DFT results

r2SCAN+rVV10 predicts that the band of the bend of OH bonded to Hf and Si (mixed with the Si-O stretch of OH bonded to Si; one mode per cell) at the reacting site after the step O-Hf(OMe)3* → O-HfH(OMe)2* + H2C=O (earlier: Hf(OMe)4 monomer binds at O-H and loses OMe as MeOH) on alpha-cristobalite SiO2 (101) surface carrying 4.9 × 10¹⁴ single silanols/cm² (1.6 nm² supercell) (remark: not checked against measurements; the product may have lower forms) has an absolute IR intensity A per cell (E-field perpendicular to the surface) of 40 km/mol.